| Crystal | Case | Method | Remark | Nuclear quadrupole coupling constant C_Q of ⁶⁷Zn [MHz] | Quadrupole asymmetry parameter η |
|---|---|---|---|---|---|
| amorphous In-Zn-O with In:Zn = 1:2 | Zn atom (neighbours O at 1.97, 2.00 and 2.04 Å; H at 1.67 Å; nearest metal Zn at 2.79 Å; 1.67 Å from the defect) at an O vacancy holding one H (charge +1; as H on metal; the missing O was bonded to 4 Zn; nearest metals Zn at 1.9 Å, Zn at 1.9 Å, Zn at 2.4 Å, Zn at 3.1 Å and Zn at 3.2 Å) | r²SCAN | such values missed their lab check; a learned potential made the glass | 14.8 | 0.36 |